| crystal | system | functional | remark | quadrupole coupling C_Q of ¹¹⁵In [MHz] |
|---|---|---|---|---|
| low-density non-crystalline InGaZnO4 (mass density 5.53 g/cm³) | In atom (bonded to 6 O; 3.98 Å from the defect) at interstitial H (charge -1; as H on metal; nearest metals Zn at 1.6 Å, Zn at 1.7 Å, Zn at 2.9 Å, Zn at 3.1 Å and In at 3.3 Å) | HSE06 on r2SCAN geometries | such values missed their lab check, which had only other elements; a learned potential made the glass; usually not the lowest form at this charge | -307 |